## O vacancy near the amorphous HfO2/amorphous InGaZnO4 interface, z = 0.0 Å into amorphous HfO2, with z = 0 at interface 1
HISS results
remark: one site in one model; shallow levels aren't counted; includes a wider rearrangement of the stack; a lower structure may be missing
stable charge q between the valence and conduction band edges of a-InGaZnO4: 2 e

## Al replacing Ga near the interface of an amorphous SiO2 layer on amorphous InGaZnO4, z = 6.4 Å into amorphous InGaZnO4, with z = 0 at interface 1
HISS results
remark: one site in one model; shallow levels aren't counted
stable charge q between the valence and conduction band edges of a-InGaZnO4: 0.00 e

## Ga-site Al with added H close to the a-Al2O3/a-InGaZnO4 interface, z = 6.3 Å into amorphous InGaZnO4, with z = 0 at interface 1
hybrid DFT (HSE06) results
remark: one site in one model; shallow levels aren't counted; includes a wider rearrangement of the stack
stable charge q between the valence and conduction band edges of a-InGaZnO4: 1 e